Simulation summary

Task: estimate the MACE-MPA-0 (machine-learned potential) result for platinum on the gold site (Pt_Au) in Hf3Co2Au3 (space group P-62m, #189) (1 in 9).
Answer: substitutional energy -0.90 eV

Task: estimate the DFT (r2SCAN) result for platinum on the palladium site (Pt_Pd) (site 3 of 4) in Pd2BiO4 (space group P-1, #2) (1 in 8).
Answer: substitutional energy 0.15 eV

Task: estimate the hybrid DFT (HSE06) result for Cu substituting for Cr in WCr4Ga (space group F-43m) (1 in 16).
Answer: substitutional energy 0.64 eV

Task: estimate the hybrid DFT (HSE06) result for In substituting for Cu (site 3 of 3) in eta2-AlCu (space group C2/m) (1 in 15).
Answer: substitutional energy 2.05 eV

Q: What does PET-OMat-S (machine-learned potential) give for mercury on the aluminum site (Hg_Al) (site 2 of 2) in Ga3Al4N7 (space group C2/m, #12) (1 in 16)?
A: The substitutional energy is 7.71 eV.

Q: What does WC give for tellurium on the arsenic site (Te_As) (site 3 of 3) in Ga2AlAs3 (space group Cc, #9) (1 in 24) (remark: doubtful: it includes the strain energy of another functional's geometry)?
A: The substitutional energy is 0.86 eV.

Task: estimate the DFT (r2SCAN) result for germanium on the aluminum site (Ge_Al) in Cr4AlB6 MAB phase (1 in 4).
Answer: substitutional energy 1.68 eV

Task: estimate the PET-OMat-S (machine-learned potential) result for silicon on the germanium site (Si_Ge) in Mg3PtAl3Ge2 (space group P-62m, #189) (1 in 6).
Answer: substitutional energy 0.20 eV

Task: estimate the PET-OMAD-S (machine-learned potential) result for bismuth on the antimony site (Bi_Sb) in NaHgPbSb (space group F-43m, #216) (1 in 8).
Answer: substitutional energy -0.02 eV

Task: estimate the PET-OMat-S (machine-learned potential) result for Pb substituting for Sb in Y5Sb3 (space group P63/mcm) (1 in 12).
Answer: substitutional energy 0.99 eV

Task: estimate the DFT (r2SCAN) result for ruthenium on the rhodium site (Ru_Rh) (site 2 of 3) in Sr2Rh4InAs3 (space group C222, #21) (1 in 12).
Answer: substitutional energy 0.31 eV

Task: estimate the DFT (r2SCAN) result for Ga substituting for Al in ZrIn2Al (space group I4/mmm) (1 in 9).
Answer: substitutional energy -0.21 eV

Task: estimate the vdW-DF3-opt2 result for Ba substituting for Sr in SrZnF4 (space group C2/c) (1 in 4).
Answer: substitutional energy 0.39 eV

Task: estimate the PET-MAD-S 1.6 (machine-learned potential) result for platinum on the gold site (Pt_Au) (next to 6 Au, 6 La and 2 Sr) in SrLa5Au6 (space group C2/m, #12) (1 in 18).
Answer: substitutional energy -0.73 eV

Q: What does DFT (PBEsol) give for Fe substituting for Rh (site 1 of 2) in NbRh (space group Pmma) (1 in 12)?
A: The substitutional energy is 1.13 eV.

Task: estimate the MACE-MPA-0+D3(BJ) (machine-learned potential) result for chlorine on the selenium site (Cl_Se) (site 3 of 7) in InGa7TeSe7 (space group P3m1, #156) (1 in 21).
Answer: substitutional energy -0.12 eV

Task: estimate the DFT (r2SCAN) result for Al substituting for C in CSiO4 (space group P21) (1 in 4) (remark: doubtful: two programs disagree under PBEsol).
Answer: substitutional energy -4.89 eV

Task: estimate the SOGGA result for W substituting for As (3-fold site) in As2Se3 (space group C2/m) (1 in 12) (remark: doubtful: it includes the strain energy of another functional's geometry).
Answer: substitutional energy 1.75 eV

Task: estimate the hybrid DFT (HSE06) result for yttrium on the scandium site (Y_Sc) in a sheet of ScSe2 (1 in 12).
Answer: substitutional energy -0.35 eV

Task: estimate the DFT (r2SCAN) result for manganese on the chromium site (Mn_Cr) in Sc2CrC2 (space group C2/m, #12) (1 in 6).
Answer: substitutional energy -0.02 eV

Q: What does r²SCAN+SOC give for Al substituting for Ge (9-fold site) in Ca5Ge3 (space group I4/mcm) (1 in 12)?
A: The substitutional energy is 1.67 eV.

Q: What does BEEF-vdW give for manganese on the chromium site (Mn_Cr) (site 2 of 2) in Cr2WMoC4 (space group Pmm2, #25) (1 in 8) (remark: doubtful: it includes the strain energy of another functional's geometry)?
A: The substitutional energy is 0.22 eV.

Task: estimate the DFT (PBEsol) result for phosphorus on the tellurium site (P_Te) in stannite Cu2HgSnTe4 (1 in 16).
Answer: substitutional energy 0.39 eV

Q: What does DFT (PBEsol) give for Mo substituting for Pd in PdSe2 (space group Pa-3) (1 in 8)?
A: The substitutional energy is -0.26 eV.